| crystal | space group | case | functional | result |
|---|---|---|---|---|
| Ca-Ru compound Ca3Ru | Pnma, no. 62 | - | r²SCAN | total magnetic moment per atom 0.00 Bohr magnetons per atom |
| Mo9Si | P-4m2 | - | r²SCAN | D_calc 9.63 g/cm3; energy relative to competing phases 87 meV per atom; E_coh 5.58 eV per atom; total density of states (TDOS) at EF 0.55 per eV per atom |
| Al3C (aluminum carbide) | P3, no. 143 | - | r²SCAN | theoretical band gap 0.00 eV |
| CaB3O4(OH)3 | P21/c | (001) surface | r²SCAN | surface energy σ 0.61 J/m2 |
| Ba3HfSe5 (barium hafnium selenide) | C2/c, no. 15 | - | r²SCAN | total magnetic moment per atom 0.00 Bohr magnetons per atom |
| Mn2IrGa | I-4m2 | - | r²SCAN | maximum local magnetic moment 3.67 Bohr magnetons; magnetization 0.01 T; magnitude of the spin polarization at the Fermi level 61 %; ferromagnetic stabilization energy relative to the lowest competing magnetic order -178 meV per magnetic atom |
| LaGa2P3 (lanthanum gallium phosphide) | Amm2, no. 38 | - | r2SCAN+rVV10 | formation energy per atom -0.78 eV per atom |
| Ca4Y2Mn3Al9 | P-3m1 | - | r²SCAN | D_calc 3.29 g/cm3; energy relative to competing phases 46 meV per atom; E_coh 3.59 eV per atom; total density of states (TDOS) at EF 0.53 per eV per atom |
| 2H-caesium nickel fluoride | - | - | r²SCAN | D_calc 4.72 g/cm3; energy relative to competing phases 5 meV per atom; E_coh 4.18 eV per atom |
| Y-Ir-In compound YIr2In | Fm-3m, no. 225 | - | r²SCAN | total magnetic moment per atom 0.00 Bohr magnetons per atom |
| KCoO2 (potassium cobalt oxide) | I-42d, no. 122 | - | r2SCAN+U | maximum altermagnetic spin splitting 0.24 eV; mean altermagnetic spin-splitting energy ⟨ΔE⟩ 0.014 eV; energy gain of the most stable altermagnetic configuration over the lowest non-altermagnetic one 68.4 meV per magnetic atom |
| Mg-Cu-Zn compound MgCuZn3 | P63/mmc, no. 194 | - | r²SCAN | formation energy per atom 0.00 eV per atom |
| CoAlB (cobalt aluminum boride) | C2/m, no. 12 | - | r²SCAN | mean atomic volume 9.8 Å^3/atom |
| LiScMn3Si8B48 | Pm | - | r²SCAN | D_calc 2.83 g/cm3; energy relative to competing phases 52 meV per atom; E_coh 5.84 eV per atom; total density of states (TDOS) at EF 0.13 per eV per atom |
| AlO4SbSr | P21/c, no. 14 | - | r²SCAN | mean atomic volume 14.9 Å^3/atom |
| CoInF7 (cobalt indium fluoride) | C2/c, no. 15 | - | r2SCAN+U+rVV10 | formation energy per atom -2.15 eV per atom |